First-principles data

At the r2SCAN+D3(BJ) level, a neutral missing S atom (v_S) (site 2 of 5) in WMo3S5Se3 [Cm, no. 8] (24 atoms per supercell, pure elements as reference) (remark: doubtful: it includes the strain energy of another functional's geometry) shows an E_f of 3.45 eV.